Simulation summary

SiH₂OC(CH₃)(CHC(CH₃)(O)) adsorbed on the Mo(321) surface | rev-vdW-DF2 | shortest bond from adsorbate C to surface Mo 2.18 Å | shortest bond from adsorbate O to surface Mo 2.06 Å | shortest bond from adsorbate H to surface Mo 1.87 Å | shortest bond from adsorbate Si to surface Mo 2.51 Å | longest C-C bond length within the adsorbate 1.53 Å | longest C-O bond length within the adsorbate 1.42 Å